First-principles data

r²SCAN run on Ag1 Cu1 Ge1 S2 Te1 (space group Cm), biaxially strained by +1.5% in the (010) plane (remark: without LO-TO splitting) finished: highest optical phonon frequency at Γ = 368 cm-1
rVV10 run on ordered PtSe1.2Te0.8 (space group P3m1) (remark: without LO-TO splitting) finished: highest optical phonon frequency at Γ = 189 cm-1
HSE run on Nb2CdC (space group P63/mmc) (remark: without LO-TO splitting) finished: highest optical phonon frequency at Γ = 673 cm-1
GGA-PBEsol run on As1 Br6 Cs1 Li2 (space group R-3) (remark: without LO-TO splitting) finished: highest optical phonon frequency at Γ = 292 cm-1
GGA-PBEsol run on Ac1 Bi1 Rb2 S4 (space group P2/m), external pressure of 6 GPa (remark: without LO-TO splitting) finished: highest optical phonon frequency at Γ = 280 cm-1
GGA-PBEsol run on RuTi2 (space group I4/mmm) (remark: without LO-TO splitting) finished: highest optical phonon frequency at Γ = 336 cm-1
HISS run on Ag2CO3 (disilver carbonate) (space group P21/m), strained +1.5% in shear between [001] and [010] (remark: without LO-TO splitting) finished: highest optical phonon frequency at Γ = 1617 cm-1
PET-OMat-S (machine-learned potential) run on Cu1 In1 Se3 Zr1 (space group P21/m) (remark: without LO-TO splitting) finished: highest optical phonon frequency at Γ = 231 cm-1